{"formula": "orthorhombic Hf5Ga intermetallic", "sg": "Cmmm", "case": "(010) surface plane, 6.5 Å film", "xc": "r2SCAN", "work function [eV]": 4.02}